First-principles data

formula; space group; case; functional; remark; result
the reaction Mo(C2H4)Cl3* → MoCl3* + C2H4* on Mo(110); -; -; optB88-vdW//rev-vdW-DF2; "the same calculation in rev-vdW-DF2 missed its lab check; further bonds break past the saddle"; barrier height from the adsorbed reactant to the transition state 0.56 eV
Cu; Fm-3m; Ar trapped at a vacancy, Ar next to 12 Cu; DFT (r2SCAN); -; "Ar LVM energy (lowest of 3 modes, fixed host) 20 meV; energy quantum of the second-highest of the three localised argon vibrations with the host held fixed 20 meV; highest of the three localised-mode energies of argon (frozen host) 20 meV"
an isolated pair of neutral P and S atoms; -; lowest electronic state found, classical scattering by the repulsive part of the potential, by centre-of-mass energy; scalar-relativistic LDA; not checked against measurements; "transport cross section at 100 eV 3.08 Å²; transport cross section at 300 eV 1.66 Å²; transport cross section at 1000 eV 0.744 Å²; transport cross section at 3000 eV 0.311 Å²"
a-SiO2 (4.1 OH/nm²); -; "tricarbonyl(2,3-dimethylbutadiene)ruthenium adsorbed on a full inhibitor layer of trimethoxy(propyl)silane (bound by Si(nPr)(OMe)3 + H* → SiC5H13O2* + CH4O; 2.8 per nm²), 1.45 nm² cell"; transition-state theory on HSE06-D3(BJ)//r2SCAN+rVV10; "not checked against measurements; one patch of a glass that a learned potential made; the slab has a lower form; with estimated vibrations"; log10 of the rate coefficient for molecular desorption in s⁻¹ at 150 °C 12.5
a-InGaZnO4 (low density, 5.24 g/cc); -; "O atom (bonded to 2 Ga and 2 Zn; 3.38 Å from the defect) at interstitial H (charge -1; as a hydroxyl; nearest metals Ga at 2.5 Å, In at 2.8 Å, Zn at 3.1 Å, Ga at 3.2 Å and Zn at 5.4 Å)"; LAK on r2SCAN geometries; "such values missed their lab check; a learned potential made the glass; it may ionize in a larger cell; metals trap two of the electrons, and in HSE06 such forms are almost never as stable as charge +1; includes a lasting rearrangement of the glass"; ¹⁷O quadrupole coupling constant (C_Q) 3.61 MHz
gas-phase electron-impact dissociative ionization e + SiHCl2Br → SiHClBr⁺ + Cl + 2e; -; -; B2GP-PLYP-D3(BJ)//ωB97X-D3(BJ); not checked against measurements; Eth (thermochemical, 0 K) 12.27 eV
CH3C(C)CCCH3 on Ru(10-11); -; -; optB88-vdW//rev-vdW-DF2; the same calculation in rev-vdW-DF2 missed its lab check; formation energy (reference species: CH4(g), H2(g)) 4.18 eV
wurtzite GaN; P63mc; manganese incorporated on the gallium sublattice (Mn_Ga), charge -1, 5 unpaired electrons, no free-carrier scattering, 1e20 defects/cm³; HSE06 (partly with r2SCAN force constants) + T-matrix and Boltzmann transport; "the same calculation in r2SCAN missed its lab check on dopants that give free carriers; the defect's scattering is probably a little low; leaves out scattering by the defect's spin or reorientation"; "mean phonon relaxation rate due to defect scattering at 1 THz 0.037 ns⁻¹; mean phonon relaxation rate due to defect scattering at 1.5 THz 0.18 ns⁻¹; mean phonon relaxation rate due to defect scattering at 2 THz 0.57 ns⁻¹; mean phonon relaxation rate due to defect scattering at 3 THz 3.1 ns⁻¹; mean phonon relaxation rate due to defect scattering at 4 THz 17 ns⁻¹; mean phonon relaxation rate due to defect scattering at 6 THz 22 ns⁻¹"
monoclinic HfO2; P21/c; Si on Hf's site, charge -2, no free-carrier scattering, averaged over directions; r2SCAN + T-matrix and Boltzmann transport; "this method missed its lab check on dopants that give free carriers; the defect's scattering is probably a little low; the host's anharmonic force constants fit less well than usual"; "lattice thermal conductivity (LTC) with 1 × 10^17 defects/cm^3 at T = 300 K 13.0 W/mK; lattice thermal conductivity at 300 K for a defect concentration of 1 × 10¹⁸ cm⁻³ 13.0 W/mK; lattice heat conductivity for 1 × 10¹⁹ defects per cubic centimeter at 300 K 12.7 W/mK; lattice thermal conductivity (LTC) with 1 × 10^20 defects/cm^3 at T = 300 K 10.6 W/mK; lattice thermal conductivity (LTC) with 1 × 10^21 defects/cm^3 at T = 300 K 5.50 W/mK"
amorphous Ga-Zn oxide (Ga:Zn = 2:1); -; "Zn atom (neighbours O at 1.90, 1.90 and 1.95 Å; nearest metal Zn at 2.99 Å; 2.35 Å from the defect) at an O vacancy (charge +1; the missing O was bonded to 2 Ga and 1 Zn; nearest metals Ga at 1.8 Å, Zn at 2.4 Å, Ga at 3.0 Å, Ga at 3.1 Å and Ga at 3.2 Å)"; DFT (r2SCAN); "a learned potential made the glass; this form is never the stable one in HSE06"; "local s spin magnetization inside the PAW sphere 0.001 electrons; np↑ − np↓ within the atomic PAW sphere 0.002 electrons; d-orbital spin population in the atom's PAW sphere 0.005 electrons"
reaction Rh(acac)3* → Rh(CH3C(O)CHC(CH2)O)(acac)2* + H* on Rh(111) precovered with 3.8 NH per nm²; -; 1.57 nm² cell, acac: acetylacetonate; rev-vdW-DF2; -; "d(C–H) at the transition state for the bond being cleaved 1.39 Å; magnitude of the TS imaginary frequency with the slab atoms held fixed 642 cm^-1; net charge on the adsorbate at the saddle point (Bader partitioning) -0.62 e; ΔE_ZPE‡ for the forward reaction -0.15 eV"
Pca2₁ Hf0.5Zr0.5O2; -; (001) film at +3% biaxial strain, one quasi-random Hf16Zr16O64 cell, uniform polarization reversal with the polar and spacer layers swapping roles; DFT (r2SCAN); not checked against measurements; "transition-state energy for polarization switching, relative to the initial polar state 2.7 meV per formula unit; Psp (half the switching charge along c) 37.4 μC/cm2"
the gas-phase dissociative ionization e⁻ + GeCl2Br2 → GeClBr2⁺ + Cl + 2 e⁻; -; -; r2SCAN-D4//ωB97X-D3(BJ); not checked against measurements; Eth (thermochemical, 0 K) 11.91 eV
the gas-phase dissociative electron attachment e⁻ + SiMe2(NiPr2) → SiMe(NiPr2)⁻ + CH3; -; -; B2GP-PLYP-D3(BJ)//ωB97X-D3(BJ); not checked against measurements; Eth (thermochemical, 0 K) 2.23 eV
metal-ferroelectric-metal stack of (001)-oriented Pca2_1 Hf0.5Zr0.5O2 and Si-terminated MoSi2(001) at zero bias; -; 8 cation planes thick, ordered alloy, tetragonal MoSi2 strained to fit the film, abrupt single-domain model, polarization counted from cubic fluorite, polarized from bottom to top, with one O vacancy in the outermost layer at the bottom interface, one per 53 Å², neutral cell, planes counted from the interface that the polarization points away from; r2SCAN+rVV10; not checked against measurements; "out-of-plane polar off-centering of cations relative to anions in cation plane 2 0.33 Å; out-of-plane polar off-centering of cations relative to anions in cation plane 3 0.34 Å; out-of-plane polar off-centering of cations relative to anions in cation plane 4 0.34 Å; out-of-plane polar off-centering of cations relative to anions in cation plane 5 0.34 Å; out-of-plane polar off-centering of cations relative to anions in cation plane 6 0.35 Å; out-of-plane polar off-centering of cations relative to anions in cation plane 7 0.36 Å"
bixbyite In2O3; Ia-3; interstitial N, charge 0, spin 1/2, about C1 symmetry, nucleus: O with 1 N at 1.34 Å and 2 In at 2.07 to 2.34 Å, part of the defect, 1.34 Å from the atom with the most spin; hybrid DFT (HSE06); -; "isotropic hyperfine parameter a for ¹⁷O -34.6 MHz; anisotropic part b of the ¹⁷O hyperfine interaction (A∥ = a_iso + 2b) -62.4 MHz; ¹⁷O quadrupole coupling constant -10.4 MHz; EFG asymmetry (Vxx − Vyy)/Vzz 0.75; Voronoi atomic spin population ρ 0.350 electrons; integrated s spin density inside the atomic PAW sphere 0.006 electrons"
OH adsorbed on Si(100)-(2×1), with one OH and one H on each dimer, and every OH on the same side of the row; -; coverage 0.85 per nm², intact; HSE06-D3//r2SCAN+rVV10; "not checked against measurements; at best metastable, as a reacted form is lower in r2SCAN+rVV10; a bond of the surface opens"; Ead (negative values indicate attraction to the surface) -2.61 eV
Ca + Re system (two neutral atoms in free space); -; lowest electronic state found, relative to the separate atoms; scalar-relativistic PBE0; not checked against measurements; "V(r = 0.3 Å) 8537.3 eV; V(r = 0.35 Å) 5705.0 eV; V(r = 0.4 Å) 3918.6 eV; V(r = 0.45 Å) 2745.7 eV; V(r = 0.5 Å) 1972.0 eV; V(r = 0.6 Å) 1088.6 eV"
Ag; Fm-3m; brittle cleavage along a (111) sheet of Ge solutes occupying Ag lattice sites, 3.42 Ge per nm² or 1 per 4 primitive cells of the plane, neutral cell, cut between atomic planes 2.37 Å apart; DFT (r2SCAN); -; "traction at a rigid opening displacement of 0.25 Å 9.09 GPa; traction at a rigid opening displacement of 0.45 Å 10.9 GPa; traction at a rigid opening displacement of 0.5 Å 11.0 GPa; traction at a rigid opening displacement of 0.65 Å 10.6 GPa; traction at a rigid opening displacement of 0.9 Å 9.24 GPa; traction at a rigid opening displacement of 1.4 Å 5.89 GPa"
In-Ga-Zn oxide (amorphous, 3:1:2 metal atomic ratio); -; "O atom (bonded to 3 In and 1 Zn; 3.01 Å from the defect) at interstitial H (charge +1; as a hydroxyl; nearest metals In at 2.6 Å, In at 2.6 Å, In at 2.7 Å, Ga at 2.8 Å and Ga at 2.9 Å)"; DFT (r2SCAN); "not checked against measurements; a learned potential made the glass; without the cell's charged background, about 0.2 eV higher per unit of positive charge; with the core hole its sign may differ"; "O 1s BE shift (initial state only) vs. mean O BE of the defect-free film 0.34 eV; initial-state contribution to the O 1s binding energy shift, referenced to the same atom with no defect present -0.27 eV"
gas-phase reaction NbI3 → NbI2 + I; -; -; a collision-limit estimate on r2SCAN-D4//PBE0-D3(BJ) with Lindemann falloff; not checked against measurements; log10 of the upper-bound first-order rate constant (s⁻¹) at 300 °C under 100 Pa of N2 -12.9
vapor-phase SiF(NH2)3 splitting into neutral SiF(NH2)2 and NH2 fragments; -; -; CCSD(T)//ωB97X-D3(BJ); not checked against measurements; bond dissociation energy D_0 4.92 eV
MnP-type NiSi; Pnma; Sn migration by the vacancy mechanism, path: the lowest for long-range travel along one line, on Ni's site, paired with a vacancy of Ni; RPBE; not checked against measurements; diffusion energy barrier 2.15 eV
H2SO4-induced splitting of the Si–N bond in a water-solvated silicon nitride cluster (SiF3-N(SiH3)2); -; 3 further explicit waters, etchant at 1 mol/L, its parts already together, associative path; ωB97M-V/C-PCM//B3LYP-D4; "this method missed its lab check; no saddle was found, so a constrained structure stands in for it"; G_rel of the 1st TS (forming Si–O bond, 25 °C, zero at separated reactants) 46.5 kJ/mol
LiF; Fm-3m; cleavage on the (110) plane, cut between atomic planes 1.41 Å apart, with Li and F outermost on both sides; DFT (r2SCAN); -; "broken-bond density 35.5 per nm²; longitudinal elastic constant normal to the plane 169 GPa"
B_Ti point defect 1.3 Å beneath the Al-terminated (110) surface of γ-TiAl; -; indices of the four-atom cell; rev-vdW-DF2; "this method missed its lab check on pure metals; metastable, as a structure with a displaced host atom lies lower"; "ΔE_sub (B from BH3(g) − 3/2 H2(g), Ti to Ti(s)) 0.80 eV; E_seg (vs. equivalent site 4.2 Å deep, negative when this site is preferred) 0.17 eV"
Si2Cl6 adsorbed on Si0.5Ge0.5(100)-(2×1), with one H on each dimer atom; -; coverage 0.82 per nm², intact; r2SCAN+rVV10; one random arrangement of the alloy; "sum of the net atomic Bader charges over the adsorbate -0.05 e; vacuum level shift upon adsorption 0.08 eV"
gaseous InMe3(PMe3); -; name: trimethyl(trimethylphosphine)indium; ωB97X-D3(BJ); -; "Hirshfeld partial charge on indium 0.41 e; sum of Hirshfeld atomic charges within each CH3 ligand -0.24 e; Hirshfeld charge on the trimethylphosphine ligand 0.33 e"
HfF4(100) plus one HfF4 unit; -; ligand transfer F* + SiHCl(CH3)2 → Cl* + SiHF(CH3)2, which hands Cl to the added Hf atom (originally bonded to 6 F), 1.52 nm² cell; r2SCAN+rVV10; this method missed its lab check on barriers; "activation barrier relative to the adsorbed state 0.73 eV; transition-state energy relative to the separated reactants -0.04 eV; backward barrier from the adsorbed product state 0.89 eV; effective activation energy Ea,eff (largest uphill climb from any state to a later one, desorption included) 0.80 eV"
amorphous In-Zn oxide (In:Zn = 1:2); -; O atom (bonded to 2 In and 2 Zn at 1.98 to 2.18 Å), defect-free, quenched sample 2; LAK on r2SCAN geometries; "such values missed their lab check; a learned potential made the glass"; ¹⁷O quadrupole coupling constant (C_Q) 2.99 MHz
CHCCHC(a) → 2 CHC(a) over Ir(211); -; -; RPBE//rev-vdW-DF2; not checked against measurements; reaction energy relative to isolated adsorbed species, without coadsorbate interactions -0.95 eV
the aqueous equilibrium [Pd(NH3)2(H2O)2]²⁺ ⇌ [Pd(NH3)2(OH)(H2O)]⁺ + H⁺; -; -; ωB97M-V/C-PCM//B3LYP-D4 with no outer waters and a literature proton hydration energy; the same calculation in ωB97M-V/SMD missed its lab check; dissociation constant (pKa, 25 °C) 0.4